DFT results

Compound; Space group; System; Method; Remark; Result
a shorted capacitor of wurtzite Al0.67Sc0.33N (0001) between Pt(111) electrodes; -; 8 cation planes thick, ordered alloy with zigzag chains of the rarer cation, fcc Pt strained to fit the film, abrupt single-domain model, with Si in place of all the outermost cations at its top interface, polarized toward the top interface, at the interface that the polarization points toward; r2SCAN+rVV10; "not checked against measurements; an electrode reconstructed; the film reconstructed here"; "interfacial separation (outermost film cations to first electrode plane) 1.69 Å; rumpling of the electrode's first atomic plane 1.72 Å; QTAIM charge per unit area on the closer half of the electrode -9.53 e/nm²; ⟨q_Bader⟩ of the film's outermost N atoms -2.18 e; z(outermost N) − z(outermost cations) in the film (z pointing outward) -0.53 Å"
La,Gd-codoped polar orthorhombic (Pca2_1) HfO2 with La on 3.12% and Gd on 3.12% of the cation sites and compensating vacancies on 1.56% of the O sites; -; stress-free, one quasi-random Hf30LaGdO63 cell; HSE06; not checked against measurements; "BH 205 GPa; Hill shear modulus, GH 108 GPa"
amorphous AlF3; -; reaction Al(hfac)* + 2 F* → Al vacancy + AlF2(hfac)(g) at a top Al atom (originally bonded to 5 F), 1.39 nm² cell; rev-vdW-DF2//r2SCAN+rVV10; "not checked against measurements; one site of one small amorphous model"; energy change on desorption of the etch product 3.15 eV
adsorbate-free Ru(0001); -; "surface Ru atom (bonded to 9 Ru, and to Cl and Sn of the adsorbate; level with the adsorbate-free surface's top heavy atom) beside reacted SnCl4 (split into Sn (on Ru) and 4 × Cl (on Ru)), coverage 0.99 per nm²"; r2SCAN ΔSCF on r2SCAN+rVV10 geometries; "its lab check passed, but had no case like this; other products may be lower"; "Ru 3d5/2 binding energy (referenced to the Fermi level, calibrated to one measured line) 279.69 eV; ΔBE(Ru 3d5/2) vs. the substrate peak -0.30 eV; ΔBE_initial(Ru 3d5/2) vs. substrate peak -0.23 eV; Ru 3d5/2 core-level shift from the substrate line (final-state part only) -0.07 eV"
TiN (titanium mononitride); Fm-3m; freestanding 1.91-nm-thick (100)-oriented thin film, 9 atomic layers, 300 K, current along [011]; RPBE on rescaled r2SCAN geometries; not checked against measurements; "Sharvin conductance per width GSh/W at a Fermi-level offset of -0.2 eV 26.4 G₀/nm; Sharvin conductance per width GSh/W at a Fermi-level offset of -0.1 eV 28.3 G₀/nm; Sharvin conductance per width GSh/W at a Fermi-level offset of +0.1 eV 30.0 G₀/nm; Sharvin conductance per width GSh/W at a Fermi-level offset of +0.2 eV 31.7 G₀/nm"
PtBiSe; P2_13; r2SCAN structure; HSE06; -; "ballistic conductance per unit area across the (001) plane 0.351 ×10¹⁵ S/m²; ballistic conductance per unit area across the (110) plane 0.325 ×10¹⁵ S/m²; ballistic conductance per unit area across the (111) plane 0.333 ×10¹⁵ S/m²"
wurtzite AlN with Zn on 16.7% of the cation sites and Si on 16.7% of the cation sites; -; (0001) film at +3% biaxial strain, one quasi-random Al32Zn8Si8N48 cell; r2SCAN+rVV10; not checked against measurements; "cell parameter a 3.191 Å; unit-cell dimension along the c axis 4.911 Å"
gaseous Fe(C2H4)(CO)4; -; name: tetracarbonyl(ethylene)iron; B2GP-PLYP-D3(BJ)//ωB97X-D3(BJ); "not checked against measurements; the double hybrid and the other functionals disagree; spin-contaminated"; adiabatic electron affinity EA_ad (anion fragments into a weakly bound complex) -0.44 eV
fluorine-on-oxygen substitutional defect in InGaZnO4 (amorphous, low density, 5.24 g/cm³); -; at an O site originally bonded to Zn at 2.02 Å, Zn at 2.04 Å, In at 2.22 Å, In at 2.23 Å; HISS; "a learned potential made the glass; not checked against measurements; one site in one model"; "ΔE for filling V_O with ½F2 (q = 0 → +1, EF = E_CBM, negative if favorable) -4.83 eV; ΔE for filling V_O with ½F2 (q = +2 → +1, EF = E_CBM, negative if favorable) -5.65 eV"
MFM capacitor of tetragonal (P4mm) PbTiO3 (001) with its Ir-terminated IrAl(001) top and bottom electrodes shorted; -; 16 cation planes thick, ending in TiO2 below and PbO above, CsCl-type IrAl strained to fit the film, abrupt single-domain model, polarized away from the top interface, planes counted from the interface that the polarization points away from; r2SCAN+rVV10; "not checked against measurements; the electrode is strained by up to 8.3%"; "out-of-plane polar off-centering of cations relative to anions in cation plane 1 0.49 Å; out-of-plane polar off-centering of cations relative to anions in cation plane 2 0.28 Å; out-of-plane polar off-centering of cations relative to anions in cation plane 3 0.38 Å; out-of-plane polar off-centering of cations relative to anions in cation plane 4 0.29 Å; out-of-plane polar off-centering of cations relative to anions in cation plane 5 0.38 Å; out-of-plane polar off-centering of cations relative to anions in cation plane 6 0.29 Å"
interstitial H near the interface of SiO2 on the polar faces of 4H-SiC; -; 1.0 Å into the 4H-SiC from interface 1, the Si face, (0001), of 4H-SiC against SiO2, bonded to 1 C + 1 Si at charge +1, bonded to 3 Si at charge -1; HISS; "one site in one model; a metastable level in HSE06; its depth differs with its charge; the same calculation in HSE06 missed its lab check"; defect level (0/-1) above EV of 4H-SiC 1.68 eV
reaction Zn(iPr-amd)* → Zn* + iPr-amd* on Cu(111); -; iPr-amd: N,N'-diisopropylacetamidinate; r2SCAN+rVV10//rev-vdW-DF2; "the same calculation in rev-vdW-DF2 missed its lab check; the saddle has no imaginary mode on a rigid slab"; activation barrier relative to the adsorbed reactant 0.51 eV